Calculated properties

1. a free-standing (101) film of 6 cation layers cut from anatase (I41/amd) TiO2, 2×1 cell, bare, doped with 1 La for Ti and 1 F for O per 39 Å² cell, dopants in the middle layers: r2SCAN+rVV10 (remark: not checked against measurements; the k-mesh can miss a band edge) ionisation potential referenced to the higher of the two faces' vacuum levels 7.61 eV, ionisation energy on the lower-vacuum-level side 7.56 eV, electron affinity (EA) at the higher-vacuum-level face 4.94 eV, electron affinity of the surface with the lower vacuum level 4.89 eV, calculated VBM–CBM gap (counting any surface states) 2.67 eV
2. pristine iridium (111) substrate, Ti atom (bonded to 4 O) of intact adsorbed Ti(OiPr)4, 0.63 nm⁻² coverage: RPBE ΔSCF on r2SCAN+rVV10 geometries (remark: its lab check passed, but had no case like this; its calibration, in a metal, may not carry over; less sure for a transition metal in a compound) Ti 2p3/2 core-level binding energy (CLBE, Fermi-level reference, aligned to one measured peak) 456.01 eV
3. low-cristobalite SiO2(101) with F at 4.9 per nm² and 3.7 per nm² of added HF, recoil ejection of SiF2(OH) from the surface, SiF2(OH) recoiling as a unit along the outward normal, bound to the surface by 1 Si–O bond, its Si initially 1.03 Å below the uppermost atom, 1.63 nm² supercell at 0 K: r2SCAN molecular dynamics (remark: not checked against measurements; the threshold for a recoil of one of its atoms alone could be quite different) recoil energy at the ejection threshold 13.1 eV, recoil threshold energy normalised by the frozen-atom removal energy 1.96
4. rhombohedral perovskite LaAlO3, Sr_La-Sr_La, charge state 0: r²SCAN Bader charge of one O atom 3.2 Å from the defect center -1.56 e, mean Bader charge per atom for 3 O atoms lying 3.3 Å from the defect center -1.56 e, mean Bader charge per atom for 4 O atoms lying 4.2 Å from the defect center -1.57 e, Bader charge of one O atom 4.3 Å from the defect center -1.57 e, Bader charge of one O atom 4.4 Å from the defect center -1.57 e, Bader charge of one O atom 5.5 Å from the defect center -1.56 e
5. bare Ru(0001), band of the symmetric Ru-C stretch of CH3 bonded to two Ru (one mode per cell) at the reacting site after the step AlMe3 → AlMe2* + Me*, 1.0 nm² cell: rev-vdW-DF2 (remark: the product may have lower forms) average length of the stretching bonds 2.211 angstrom
6. otherwise H-passivated Ge(001)-2×1 surface, reaction SiH2Cl2(g) → SiHCl2* + H* (dissociative adsorption; SiHCl2 goes to the Sn atom and H to the Ge atom) at the two atoms of one dimer (bare Ge and bare Sn), 2.56 nm² supercell: r2SCAN+rVV10 (remark: the saddle may be that of another motion) ZPVE correction to the energy barrier, referenced to an intermediate -0.08 eV, ZPE correction to the apparent activation barrier, measured from the separated reactants -0.05 eV
7. gas-phase conversion of Ni(CH2CHCH2)2 to Ni(CH2CHCH2)(CH3S) via protonolysis by CH3SH with release of CH3CHCH2: PBE0-D3(BJ)//ωB97X-D3(BJ) (remark: the same calculation in ωB97M-V missed its lab check on activation energies) enthalpy of the singlet transition state relative to the separated reactants at 298 K 12.1 kJ/mol
8. wurtzite ZnO [No. 186], Cu_Zn-Sn_Zn, charge +2, spin 1/2, about C1 symmetry, nucleus: O with 1 Cu at 1.90 Å and 3 Zn at 1.97 to 2.00 Å, 1.9 Å from the atom with the most spin: r2SCAN on HSE06 geometries (remark: in a test radical the isotropic part was over 25% off the all-electron value) ¹⁷O isotropic hyperfine coupling constant -15.0 MHz, anisotropic ¹⁷O hyperfine coupling constant b (A∥ = a + 2b) -13.1 MHz
9. the gas-phase dissociative electron attachment e⁻ + RuH(iPr-amd)(CO)2 → RuH(iPr-amd)(CO)⁻ + CO, iPr-amd: N,N'-diisopropylacetamidinato: PBE0-D3(BJ)//ωB97X-D3(BJ) (remark: not checked against measurements) thermodynamic energy threshold E_thr at 0 K 0.98 eV
10. Al3Zr [No. 221], C_i-V_Zr: r²SCAN (remark: not checked against measurements) formation energy above that of the most favorable C site, at the Al-rich extreme where the formation energy of a native defect falls to zero 0.02 eV, formation energy above that of the most favorable C site, at the Zr-rich extreme where the formation energy of a native defect falls to zero 1.38 eV, formation energy relative to the most stable C site, at the midpoint of the chemical potential range 0.70 eV
11. rutile (TiO2), Pd_Ti center, overall spin moment 0 μB when the defect charge is 0, 1 μB when it is -1: DD-r2SCAN (remark: depends on the cell's size; such values missed their lab check) emission FWHM at 0 K for electron capture in charge state 0 0.52 eV
12. bare Cu(100), ordered monolayer of the alcohol C12H26O (R-OH → RO* + ½ H2, R = dodecyl), 4.51 molecules per nm², 2 per cell: optB88-vdW on rev-vdW-DF2 geometries (remark: this kind of calculation missed its lab check; such changes were mostly too negative; noisy by about 0.05 eV) work function change upon coating -1.10 eV
13. RuO2 [No. 136], Ar bound to the O vacancy, Ar neighbors: 3 Ru + 9 O, incl. vacancy formation energy, μ(Ar) from Ar(g), μ(O) from elemental O: PBEsol on rescaled r2SCAN geometries (remark: not checked against measurements; run without spin, though r2SCAN would give the crystal moments) heat of solution without zero-point correction 7.04 eV, dissolution energy with r2SCAN zero-point correction 7.10 eV
14. Se-doped wurtzite Zn0.67Mg0.33O (4.17% anion substitution), stress-free, single Zn32Mg16O46Se2 special quasirandom structure, lowest-barrier path found without constraints for polarization reversal in 48 formula units: HSE06 on r2SCAN+rVV10 geometries (remark: not checked against measurements) barrier height for polarization switching 48.1 meV per formula unit
15. amorphous In-Ga-Zn oxide (In:Ga:Zn = 1:1:2), O atom (bonded to 1 In and 3 Zn; 3.99 Å from the defect) at interstitial H (charge -1; as a hydroxyl; nearest metals Zn at 2.4 Å, Zn at 2.4 Å, Zn at 2.5 Å, Zn at 2.8 Å and In at 2.9 Å): LAK on r2SCAN geometries (remark: such values missed their lab check; a learned potential made the glass; it may ionize in a larger cell; metals trap two of the electrons, and in HSE06 such forms are almost never as stable as charge +1; includes a lasting rearrangement of the glass) ¹⁷O QCC (C_Q) 2.91 MHz
16. one Pd atom on free-standing monolayer GaS with one S vacancy in the upper face: RPBE on r2SCAN+rVV10 geometries (remark: not checked against measurements) barrier to cross the sheet from its most stable binding site 3.04 eV
17. wurtzite-type ZnO containing Ce at 4.17% of cation sites and charge-balancing cation vacancies at 4.17% of cation sites, zero external stress, random alloy modelled by one Zn44Ce2O48 SQS: HSE06 (remark: not checked against measurements) a-axis lattice constant 3.243 angstrom, c-axis lattice parameter 5.253 angstrom
18. ferroelectric orthorhombic HfO2, Si_Hf-Ti_Hf, charge -3, spin 3/2, about C1 symmetry, nucleus: Hf with 7 O at 2.09 to 2.19 Å, 3.91 Å from the atom with the most spin: HSE06 (remark: a state with opposed spins is lower; the ground state is unsure; the electron may be partly the host's own) site spin magnetisation (Voronoi-cell integration) 0.009 electrons, atomic d spin population ρd (PAW sphere) 0.008 electrons
19. hexagonal La2O3, Ge_La-V_La, charge -1, spin 1/2, about C1 symmetry, nucleus: O with 5 La at 2.59 to 2.88 Å and 3 O at 2.66 to 2.97 Å, with the most spin: r2SCAN on HSE06 geometries (remark: this charge is never the stable one; in a test radical the isotropic part was over 25% off the all-electron value) ¹⁷O isotropic hyperfine coupling constant -90.9 MHz, anisotropic ¹⁷O hyperfine coupling constant b (A∥ = a + 2b) -114 MHz
20. β-Si3N4(0001) surface with 6.0 NH2/nm² and 6.0 NH/nm², reaction N-ZrCl2(NH2)* + NH3 → N-ZrCl(NH2)2* + HCl (co-reactant's ligand exchange; following N-H* + ZrCl4 → N-ZrCl3* + HCl and then N-ZrCl3* + NH3 → N-ZrCl2(NH2)* + HCl; the grafted Zr is bonded to one N and three NH2 of the surface), cell area 1.50 nm²: transition-state theory on HSE06-D3(BJ)//r2SCAN+rVV10 (remark: r2SCAN+rVV10 missed its lab check on barriers; the products lie above the transition state) log10 of the barrier-crossing rate in s⁻¹ per vacant site from the gas phase at 100 °C and 1 Torr -4.7, log10 of the barrier-crossing rate in s⁻¹ per vacant site from the gas phase at 200 °C and 1 Torr -3.4, log10 of the barrier-crossing rate in s⁻¹ per vacant site from the gas phase at 300 °C and 1 Torr -2.5, log10 of the barrier-crossing rate in s⁻¹ per vacant site from the gas phase at 400 °C and 1 Torr -1.8, log10 of the first-order rate constant in s⁻¹ for barrier crossing from the adsorbed state at 100 °C -1.2, log10 of the first-order rate constant in s⁻¹ for barrier crossing from the adsorbed state at 200 °C 1.3
21. a-InZnO (In:Zn = 2:1), O atom (bonded to 3 In and 1 Zn; 3.68 Å from the defect) at an O vacancy holding one H (charge +1; as H on metal; the missing O was bonded to 3 In; nearest metals In at 2.1 Å, In at 2.2 Å, In at 2.5 Å, Zn at 3.1 Å and Zn at 3.1 Å): r²SCAN (remark: not checked against measurements; a learned potential made the glass; without the cell's charged background, about 0.2 eV higher per unit of positive charge; with the core hole its sign may differ) initial-state ΔBE(O 1s) vs. the O mean in the defect-free film -0.23 eV, O 1s binding energy shift in the initial-state approximation, relative to the same atom without the defect 0.05 eV
22. C_Ga near the interface of the Si3N4-capped polar faces of GaN, Ga-face GaN(0001)/Si3N4, interface no. 1, 3.7 Å on the GaN side: HSE06 (remark: one site in one model; this method missed its lab check) thermodynamic charge-state transition energy (+2/+1) from the valence band top of GaN 0.81 eV, thermodynamic charge-state transition energy (+1/0) from the valence band top of GaN 2.70 eV
23. zinc-blende GaAs [F-43m], interstitial Ta, charge +2, spin 3/2, about Td symmetry, nucleus: Ga with 4 As at 2.45 to 2.46 Å, 8.39 Å from the atom with the most spin, mean of 24 alike: HSE06 site spin magnetisation (Voronoi-cell integration) 0.001 electrons, p-projected spin magnetization within the atom's PAW sphere 0.001 electrons
24. hexagonal GaN, Li_Ga center, charge -2, C3v symmetry, local vibrational mode: the 2nd highest of 7, mostly of atoms other than the defect's Li: r²SCAN (remark: may lie within the host's longitudinal optical band) fraction of the mode's kinetic energy on an N atom 2.02 Å from the defect's Li (largest fraction among 3 such atoms) 0.23, fractional contribution to the mode's kinetic energy from the 2nd largest contributor of 3 nitrogen atoms 2.02 Å from the defect's lithium 0.23, fraction of the mode's kinetic energy on an N atom 2.02 Å from the defect's Li (3rd largest fraction among 3 such atoms) 0.23